Simulation summary

* ε-molybdenum trioxide, two-dimensional (2D) nanosheet, 3 layers: r²SCAN+rVV10 electron affinity 6.6 eV; vs observed: MoO3 (Pnma): electron affinity = 6.4 eV
* ordered Al$_{0.75}$Ga$_{0.25}$Te$_{0.5}$Se$_{0.5}$, two-dimensional (2D) nanosheet: GGA-PBEsol mean NN distance 2.530 Å, thickness t measured between outermost atomic centres 5.029 Å, lattice constant a 3.899 Å, lattice parameter b 6.748 Å, mean nearest-neighbour (NN) distance of aluminum for a coordination number of 4 2.573 Å, mean nearest-neighbour (NN) distance of gallium for a coordination number of 4 2.518 Å
* Ge$_5$Si in No. 44, (010) slab, 6.1 Å film, hydrogen-capped: r²SCAN calculated min. direct gap 1.750 eV
* Mg$_3$CuO$_4$ in No. 221, Au dopant on a Mg site (Au$_\text{Mg}$), 1 in 12: r²SCAN mean density of states in a window of roughly ±0.4 eV centred on E$_F$ 0.299 states/eV per atom
* Remeika phase Ca$_3$Rh$_4$Sn$_{13}$, Al dopant on a Sn site (Al$_\text{Sn}$) (12-fold site), 1 in 26: TPSS mean density of states in a window of roughly ±0.4 eV centred on E$_F$ 0.397 states/eV per atom
* Th$_2$Sn$_3$Bi$_3$ in No. 166, Pb dopant on a Sn site (Pb$_\text{Sn}$), 1 in 12: GGA-PBEsol energy of substitution 0.3 eV
* ordered Cd$_{0.5}$Zn$_{0.5}$S$_{0.5}$Se$_{0.5}$ in No. 156, (11$\bar{2}$0) slab, 8.2 Å film: HSE electron affinity 3.7 eV
* Si3GeSn2 in Imm2: PET-MAD-S 1.6 (machine-learned potential) bulk modulus 64 GPa
* fcc tin, (110) slab, 6.8 Å film: LDA surface energy per unit area 0.4 J/m2; vs observed: Sn (I41/amd): mean surface energy = 0.685 J/m² (in Sn vapour, wire stretching)
* hexagonal indium nitride, (10$\bar{1}$0) slab, 9.1 Å film: GGA-PBE valence band maximum below the vacuum level 5.0 eV
* SnSiO4 in Cmmm, (010) surface, 12.9 Å film: GGA-PBE (remark: doubtful: it includes the strain energy of another functional's geometry) surface energy per unit area 1.0 J/m2
* tungsten in No. 229, (111) slab, 6.4 Å film: r²SCAN calculated band gap E$_g$ 0.0 eV; vs observed: bulk W (Im-3m): band gap = 0 eV (a metal, no gap)